First-principles data

RPBE//rev-vdW-DF2 run on *HCOOH → *HCOO + *H over Ru(10-15) finished: activation barrier relative to the adsorbed reactant = 0.38 eV, E_a,app (from the gas-phase reactant) = -0.14 eV
optB88-vdW//rev-vdW-DF2 run on reaction Mo(cyclo[C(CHCH3)CHCHCHCHCH])(PhEt)* → Mo(PhEt)* + cyclo[C(CHCH3)CHCHCHCHCH]* on Mo(110), PhEt: ethylbenzene (remark: the same calculation in rev-vdW-DF2 missed its lab check; the barrier may be far too high, as the path may not begin at the reactant's lowest pose) finished: activation barrier relative to the adsorbed reactant = 0.53 eV